DFT results

Task: estimate the optB88-vdW//rev-vdW-DF2 result for SiH3CH3* → CH3* + SiH3* over NiSi(111) terminated by Ni and Si, PF3 precoverage 2.6 nm⁻² (supercell area of 1.16 nm²) (remark: not checked against measurements).
Answer: reaction energy (each species adsorbed separately) -1.28 eV

Q: What does optB88-vdW//rev-vdW-DF2 give for the reaction RuH2(PF3)2* → RuH2(PF3)* + PF3* on Al/Ru-terminated RuAl(110) (remark: this method puts whole depositions too far uphill; a bond is so stretched that an adsorbate may be little more than its pieces; a ligand is bound by another atom than usual)?
A: The reaction energy (each species adsorbed separately) is -0.41 eV.